Simulation summary

With PET-MAD, by classical dynamics, we obtain for Sr₂PdIn₃ (Cm, no. 8) (temperature: 800) a mean linear thermal expansion from 300 K to 800 K in dynamics under a universal potential of 22.7 10⁻⁶/K.
With r2SCAN+rVV10, we obtain for zinc-blende beryllium telluride a net moment of 0.00 μB/atom.
With r2SCAN+DMFT at 600 K with a fixed double counting, we obtain for Mn₂Ir (Cmcm, no. 63) a daylight transmittance of a metal's 10 nm film by DMFT of 14 %, a paramagnet's gap in DMFT's optics of 0.0 eV, a weight of the conductivity under 0.5 eV by DMFT, as a share of the bands' of 45 %, an absorption coefficient at 5000 nm by DMFT of 30.8 per μm, a reflectance at 5000 nm by DMFT of 85 % and a solar absorptance of a flat surface by DMFT of 30.1 %.
Calculations on Sr₄SbAsO (I4mm, no. 107) with r²SCAN yield a shear modulus of 31 GPa and a Young's modulus of 75 GPa.
With r²SCAN, we obtain for KAg₄In₈ (I4/mmm, no. 139) a density of 7.64 g/cm³, an energy above competing phases of 40 meV/atom, a cohesive energy of 2.52 eV/atom and a states at Fermi level of 0.32 per eV per atom.
Calculations on a (001) slab of CaNi₂Ge₂ (I4/mmm, no. 139) (spin-unpolarized) with r2SCAN+rVV10 yield a work function of 2.49 eV.
With G0W0 with spin-orbit coupling, we obtain for Ag₂CdGeSe₃S (Cm, no. 8) a calculated band gap of 1.04 eV.
With r²SCAN, we obtain for TiCrIr₂B₂ (P6̄2m, no. 189) a bulk modulus of 268 GPa.
With isotropic Eliashberg theory in r2SCAN, we obtain for Pd₃PtIn₄ (Im3̄m, no. 229) a superconducting temperature by isotropic Eliashberg theory in r2SCAN of 1.7 K.
With r²SCAN, we obtain for Ca₄Mg₃In (R3̄m, no. 166) a density of 2.39 g/cm³, an energy above competing phases of 40 meV/atom, a cohesive energy of 2.21 eV/atom and a states at Fermi level of 0.70 per eV per atom.
Calculations on Au₄Cd₁₀As (R3̄m, no. 166) with r²SCAN yield an energy of formation of -0.18 eV/atom.
Calculations on Ga₂GeTe (I4̄2d, no. 122) with r²SCAN yield a lattice thermal conductivity in its best direction at 300 K by the Boltzmann equation in r2SCAN of 10.10 W/(m K).